First-principles data

| crystal | case | theory | remark | result |
|---|---|---|---|---|
| near-interfacial nitrogen vacancy in the Si₃N₄/GaN(11̄00) system | z = 1.3 Å into a-Si₃N₄ (z = 0 at interface 2), bonding neighbors: 3 Si | TASK | one site in one model; one charge is only metastable; not converged with the cell's size; the same calculation in HSE06 missed its lab check | (+1/0) charge transition level above the VBM of GaN 3.84 eV; (+1/-1) charge transition level above the VBM of GaN 3.50 eV; (0/-1) charge transition level above the VBM of GaN 3.15 eV |
| near-interfacial oxygen vacancy in the SiO₂/GaN(11̄00) system | z = 4.5 Å into a-SiO₂ (z = 0 at interface 1), bonding neighbors: 2 Si | HSE06 | one site in one model; not converged with the cell's size; this method missed its lab check | (+2/0) charge transition level above the VBM of GaN 0.92 eV; (+2/0) charge transition level below the CBM of GaN 2.29 eV; (+2/0) charge transition level above the VBM of amorphous SiO₂ 1.96 eV; trap depth below the conduction band of amorphous SiO₂, +2/0 transition 5.51 eV |
| H interstitial defect near the Al₂SiO₅–GaN(0001) interface | interface 1: amorphous Al₂SiO₅ on the (0001) Ga-terminated face of GaN, site 1.8 Å into the Al₂SiO₅, bonded to 1 O at q = +1, to 1 Si at q = -1 | HISS | one site in one model; one charge is only metastable; the H stays a proton, with its electrons on the stack's own atoms; its depth differs with its charge; the same calculation in HSE06 missed its lab check | (+1/0) charge transition level above the VBM of GaN 5.10 eV |